Task: estimate the PBEsol on HSE06 geometries result for a Ta_Hf-Sc_Hf pair in hafnium zirconate (space group Pc) (polar orthorhombic phase, Hf and Zr in alternate (001) planes, charge +1, spin 1/2, about C1 symmetry, nucleus: O with 2 Zr at 2.04 to 2.15 Å and 1 Hf at 2.15 Å, 2.76 Å from the atom with the most spin).
Answer: ¹⁷O A_iso -3.46 MHz, ¹⁷O anisotropic hfi parameter (A∥ − a)/2 -4.65 MHz, e²qQ/h for ¹⁷O 1.83 MHz and spin-up minus spin-down electron count in the atom's Voronoi cell 0.028 electrons

Q: What does PBEsol on HSE06 geometries give for the point defect Re_Ga in monoclinic gallia (charge +3, spin 1/2, on the Ga site with 6 O at a mean 2.00 Å, about Cs symmetry, nucleus: O with 1 Re at 1.88 Å and 2 Ga at 1.92 to 2.13 Å, 1.88 Å from the atom with the most spin, mean of 2 alike)?
A: The ¹⁷O A_iso is 0.73 MHz, the ¹⁷O anisotropic hfi parameter (A∥ − a)/2 is -11.0 MHz, the e²qQ/h for ¹⁷O is -2.06 MHz and the spin-up minus spin-down electron count in the atom's Voronoi cell is 0.070 electrons.

Q: What does DD-PBE0 on HSE06 geometries give for Al on Hf's site next to Ti on Hf's site in HfO2 (space group Pca21) (charge 0, spin 1/2, about C1 symmetry, nucleus: O with 1 Al at 1.88 Å, 1 Hf at 2.23 Å and 1 Ti at 2.70 Å, with the most spin) (remark: a lower, rearranged state exists; the electron may be partly the host's own)?
A: The ¹⁷O A_iso is -45.1 MHz, the ¹⁷O anisotropic hfi parameter (A∥ − a)/2 is -111 MHz, the e²qQ/h for ¹⁷O is -11.7 MHz and the spin-up minus spin-down electron count in the atom's Voronoi cell is 0.717 electrons.

Q: What does DD-PBE0 on HSE06 geometries give for O on N's site next to Si on B's site in h-BN (space group P63/mmc) (at the measured lattice, charge +1, spin 1/2, about Cs symmetry, nucleus: O with 2 B at 1.47 Å and 1 Si at 1.75 Å, part of the defect, 1.75 Å from the atom with the most spin)?
A: The ¹⁷O A_iso is -74.2 MHz, the ¹⁷O anisotropic hfi parameter (A∥ − a)/2 is -10.4 MHz, the e²qQ/h for ¹⁷O is 4.96 MHz and the spin-up minus spin-down electron count in the atom's Voronoi cell is 0.072 electrons.

Q: What does PBEsol on HSE06 geometries give for a Ta_Zr-C_O pair in baddeleyite (zirconium oxide) (charge 0, spin 1/2, on the O site with 4 Zr at a mean 2.21 Å, about C1 symmetry, nucleus: O with 4 Zr at 2.15 to 2.27 Å, 2.76 Å from the atom with the most spin) (remark: this charge is never the stable one)?
A: The ¹⁷O A_iso is -3.74 MHz, the ¹⁷O anisotropic hfi parameter (A∥ − a)/2 is -3.91 MHz, the e²qQ/h for ¹⁷O is -0.66 MHz and the spin-up minus spin-down electron count in the atom's Voronoi cell is 0.025 electrons.

Task: estimate the r2SCAN on HSE06 geometries result for a Na_Zn-Ag_Zn pair in zinc(II) oxide (charge 0, spin 1, about Cs symmetry, nucleus: O with 2 Zn at 1.95 Å, 1 Ag at 2.06 Å and 1 Na at 2.24 Å, 2.06 Å from the atom with the most spin) (remark: in a test radical the isotropic part was over 25% off the all-electron value).
Answer: ¹⁷O A_iso -31.8 MHz and ¹⁷O anisotropic hfi parameter (A∥ − a)/2 -25.4 MHz

Task: estimate the DD-PBE0 on HSE06 geometries result for the point defect Ta_i in α-aluminium oxide (space group R-3c) (charge 0, spin 1/2, about C1 symmetry, nucleus: O with 3 Al at 1.81 to 1.93 Å and 1 Ta at 2.18 Å, 2.18 Å from the atom with the most spin).
Answer: ¹⁷O A_iso -0.57 MHz, ¹⁷O anisotropic hfi parameter (A∥ − a)/2 -5.10 MHz and spin-up minus spin-down electron count in the atom's Voronoi cell 0.050 electrons

Task: estimate the HSE result for Si on Hf's site next to Si on Hf's site in HfSiO4 (space group I41/amd) (charge +3, spin 3/2, about C1 symmetry, nucleus: O with 1 Si at 1.70 Å and 1 Hf at 2.36 Å, with the most spin).
Answer: ¹⁷O A_iso -14.1 MHz, ¹⁷O anisotropic hfi parameter (A∥ − a)/2 -43.4 MHz, e²qQ/h for ¹⁷O -14.9 MHz, EFG asymmetry (Vxx − Vyy)/Vzz 0.34, spin-up minus spin-down electron count in the atom's Voronoi cell 0.894 electrons and spin-up minus spin-down s occupation in the atom's PAW sphere 0.012 electrons

Task: estimate the HSE result for a Mg_In-Hf_In pair in c-indium sesquioxide (charge +1, spin 1/2, on the In site with 6 O at a mean 2.18 Å and the In site with 6 O at a mean 2.19 Å, about C1 symmetry, nucleus: O with 1 Mg at 2.18 Å and 2 In at 2.19 to 2.29 Å, with the most spin).
Answer: ¹⁷O A_iso -43.4 MHz, ¹⁷O anisotropic hfi parameter (A∥ − a)/2 -117 MHz, e²qQ/h for ¹⁷O -13.7 MHz, EFG asymmetry (Vxx − Vyy)/Vzz 0.14, spin-up minus spin-down electron count in the atom's Voronoi cell 0.783 electrons and spin-up minus spin-down s occupation in the atom's PAW sphere 0.011 electrons

Q: What does DD-PBE0 on HSE06 geometries give for a H_i-Ti_Mg pair in magnesia (charge -1, spin 1, about C3v symmetry, nucleus: O with 6 Mg at 2.07 to 2.13 Å, 4.72 Å from the atom with the most spin, mean of 6 alike)?
A: The ¹⁷O A_iso is -0.25 MHz, the ¹⁷O anisotropic hfi parameter (A∥ − a)/2 is -0.12 MHz, the e²qQ/h for ¹⁷O is 0.63 MHz and the spin-up minus spin-down electron count in the atom's Voronoi cell is 0.001 electrons.

Q: What does HSE give for an O_P-N_P pair in indium(III) phosphide (charge 0, spin 1/2, about Cs symmetry, nucleus: O with 3 In at 2.19 to 2.20 Å, part of the defect, 3.15 Å from the atom with the most spin)?
A: The ¹⁷O A_iso is -101 MHz, the ¹⁷O anisotropic hfi parameter (A∥ − a)/2 is -5.35 MHz, the e²qQ/h for ¹⁷O is 5.87 MHz, the EFG asymmetry (Vxx − Vyy)/Vzz is 0.02, the spin-up minus spin-down electron count in the atom's Voronoi cell is 0.077 electrons and the spin-up minus spin-down s occupation in the atom's PAW sphere is 0.011 electrons.

Q: What does DD-PBE0 on HSE06 geometries give for Mg on Ti's site next to interstitial H in anatase TiO2 (space group I41/amd) (charge 0, spin 1/2, about Cs symmetry, nucleus: O with 2 Ti at 2.06 Å and 1 Mg at 2.18 Å, with the most spin) (remark: this charge is never the stable one)?
A: The ¹⁷O A_iso is -41.8 MHz, the ¹⁷O anisotropic hfi parameter (A∥ − a)/2 is -126 MHz, the e²qQ/h for ¹⁷O is -14.2 MHz and the spin-up minus spin-down electron count in the atom's Voronoi cell is 0.860 electrons.